monoclinic zirconium(IV) oxide, niobium dopant on a zirconium site next to a hydrogen interstitial, charge +1, spin 1/2, about C1 symmetry, nucleus: O with 1 Nb at 2.15 Å and 3 Zr at 2.17 to 2.28 Å, 2.15 Å from the atom with the most spin; r2SCAN on HSE06 geometries (remark: in a test radical the isotropic part was over 25% off the all-electron value); ¹⁷O Fermi contact term: -3.32 MHz; anisotropic ¹⁷O hyperfine coupling constant b (A∥ = a + 2b): -3.05 MHz
first-order saddle point along the gas-phase oxidative-addition pathway from RuCl2(CO)2 + CH3CH2I to Ru(C2H5)Cl2I(CO)2, singlet path; ωB97X-D3(BJ); bond-breaking C···I distance: 2.49 Å; breaking-bond C-I MBO: 0.59; r_Ru–C (forming bond): 2.40 Å; Mayer bond order (MBO) of the Ru–C bond being formed: 0.38; r_Ru–I (forming bond): 2.72 Å; Mayer bond order (MBO) of the Ru–I bond being formed: 0.67
the aqueous equilibrium [Fe(C6H5O2)(H2O)4]⁺ ⇌ [Fe(C6H4O2)(H2O)4] + H⁺, ligand, in any protonation state: catecholate; ωB97M-V/SMD//B3LYP-D4 with no outer waters and a literature proton hydration energy (remark: this method missed its lab check; the method's mean absolute error on like measurements is 4.1 log units); acid dissociation constant (pKa) at 25 °C: 7.1; standard Gibbs free energy change for the reaction at 25 °C: 40.6 kJ/mol
reaction Cu(dmap)* + H* → Cu* + Hdmap* on Al/Cu-terminated θ-CuAl2(101), Hdmap: 1-dimethylamino-2-propanol, dmap: 1-dimethylamino-2-propoxide; harmonic transition-state theory on rev-vdW-DF2 (remark: this method missed its lab check on barriers; the surface itself rearranges; only an estimate, as no saddle converged); log₁₀(k1/s⁻¹), forward step, per site with θ = 1 for each adsorbed reactant, T = 200 °C: -1.4; log₁₀(k1/s⁻¹), forward step, per site with θ = 1 for each adsorbed reactant, T = 300 °C: 1.3; log₁₀(k1/s⁻¹), forward step, per site with θ = 1 for each adsorbed reactant, T = 400 °C: 3.2; log10 of the site-normalized backward rate constant in s⁻¹ at unit coverages, 300 °C: 8.6
SiH3SiH2SiH2 adsorbed on the Si-terminated Mo3Si(110) surface pre-covered by 8.9 Cl nm⁻², 1.35 nm² cell; rev-vdW-DF2 (remark: the surface itself rearranges; the layer rearranges into a higher form than its reference, and a lower one may exist; an adsorbed state may be short-lived); total net Bader charge summed over the adsorbate atoms: 0.11 e; adsorption-induced work function shift Δφ: -0.41 eV; highest harmonic vibrational frequency of the adsorbate: 2194 cm⁻¹
amorphous In-Ga mixed oxide with a molar In-to-Ga ratio of 1:2, O atom (bonded to 3 In at 2.10 to 2.11 Å), defect-free, quenched sample 6; r²SCAN (remark: such values missed their lab check; a learned potential made the glass); ¹⁷O quadrupole coupling C_Q (eQV_zz/h): 3.00 MHz; quadrupole asymmetry parameter η: 0.54
ordered Ga0.75Al0.25P in P-43m, cubic, magnesium dopant on an aluminum site, an ordered alloy; HSE06 + a hydrogenic model with r2SCAN's band mass (remark: not checked against measurements); E(0/-1) - E_VBM: 0.08 eV; E_CBM - E(0/-1): 2.21 eV
initially bare Cu2O(111), after adsorbing 2.4 HCl per nm², reaction HCl(g) → HCl(surface, split or whole), 1.24 nm² cell; RPBE//r2SCAN+rVV10 (remark: not checked against measurements; a rebuilt layer, which a real surface needn't reach); average reaction energy from zero to this coverage: -1.46 eV; mean reaction energy between 0.8 nm⁻² and this coverage: -1.21 eV